Q: What does MS1 give for scheelite-type lutetium orthovanadate (+3% axial strain in the [110] direction)?
A: The energy at which optical absorption first reaches 10 per micrometre is 3.396 eV, the reflectance R at λ = 589 nm is 18.62 %, the n at 589 nm is 2.518, the absorption index k at 589 nm is 0.000, the n at 193 nm is 2.086 and the absorption index k at 193 nm is 1.235.